Computed values

r²SCAN run on In2MoO6 [P4_2/mnm], T = 600 K finished: frequency below which heat is carried in 100 nm grains (50%) = 97 cm-1, frequency below which heat is carried in 100 nm grains (90%) = 208 cm-1